Compound  System  Theory  Remark  Result
gaseous FeOF  name: fluorooxoiron  r²SCAN-D4//ωB97X-D3(BJ)  not checked against measurements  E(neutral) − E(anion) at the anion's equilibrium geometry 2.35 eV
gaseous B(PH3)  name: (phosphine)boron  PBE0-D3(BJ)//ωB97X-D3(BJ)  not checked against measurements  E(neutral) − E(anion) at the anion's equilibrium geometry 1.08 eV
gaseous CF3CHO  name: trifluoroacetaldehyde  r²SCAN-D4//ωB97X-D3(BJ)  not checked against measurements  E(neutral) − E(anion) at the anion's equilibrium geometry 1.25 eV
gaseous OsCp  name: (cyclopentadienyl)osmium  CCSD(T)//ωB97X-D3(BJ)  not checked against measurements; a ground state's spin is unsure  E(neutral) − E(anion) at the anion's equilibrium geometry 0.73 eV
gaseous BaI  name: barium monoiodide  ωB97M-V//ωB97X-D3(BJ)  not checked against measurements; probably a little low, as the bonds to iodine come out too short  E(neutral) − E(anion) at the anion's equilibrium geometry 1.06 eV
gaseous MnMe(CO)  name: carbonyl(methyl)manganese  r²SCAN-D4//ωB97X-D3(BJ)  not checked against measurements  E(neutral) − E(anion) at the anion's equilibrium geometry 0.67 eV
gaseous GaH3(SMe2)  name: (dimethyl sulfide)trihydridogallium  r²SCAN-D4//ωB97X-D3(BJ)  not checked against measurements; the ion is at best metastable  VDE of the anionic complex of weakly interacting fragments 1.33 eV
gaseous Si(tBu)F3  name: (tert-butyl)trifluorosilane  ωB97M-V//ωB97X-D3(BJ)  not checked against measurements; the ion is at best metastable  E(neutral) − E(anion) at the anion's equilibrium geometry 1.51 eV
gaseous MoOCl(NH2)  name: amidochlorooxomolybdenum  CCSD(T)//ωB97X-D3(BJ)  not checked against measurements  E(neutral) − E(anion) at the anion's equilibrium geometry 1.63 eV
gaseous ZrMe2  name: dimethylzirconium  r²SCAN-D4//ωB97X-D3(BJ)  not checked against measurements  E(neutral) − E(anion) at the anion's equilibrium geometry 0.58 eV
gaseous CF3COOH  name: trifluoroacetic acid  r²SCAN-D4//ωB97X-D3(BJ)  not checked against measurements; the ion is at best metastable  E(neutral) − E(anion) at the anion's equilibrium geometry 1.24 eV
gaseous PtMe2  name: dimethylplatinum  ωB97M-V//ωB97X-D3(BJ)  not checked against measurements; spin-contaminated  E(neutral) − E(anion) at the anion's equilibrium geometry 1.96 eV
gaseous BCl2(OiPr)  name: dichloro(isopropoxy)borane  r²SCAN-D4//ωB97X-D3(BJ)  not checked against measurements; the ion is at best metastable  E(neutral) − E(anion) at the anion's equilibrium geometry 1.36 eV
gaseous Mo(allyl)(CO)2  name: (allyl)dicarbonylmolybdenum  B2GP-PLYP-D3(BJ)//ωB97X-D3(BJ)  not checked against measurements  E(neutral) − E(anion) at the anion's equilibrium geometry 2.34 eV
gaseous SiH2=NH  name: silanimine  ωB97M-V//ωB97X-D3(BJ)  not checked against measurements  E(neutral) − E(anion) at the anion's equilibrium geometry 1.10 eV
gaseous RuOBr2  name: dibromooxoruthenium  CCSD(T)//ωB97X-D3(BJ)  not checked against measurements  E(neutral) − E(anion) at the anion's equilibrium geometry 3.15 eV